Computed values

crystal, system, method, remark, interlayer adhesion energy per interface [meV/Å²]
AbA BcB CbC polytype of 3-layer WS2, "stacking notation starts at the bottom, capitals mark anions", optB86b-vdW, not checked against measurements; this method probably binds layers somewhat too strongly, 25.15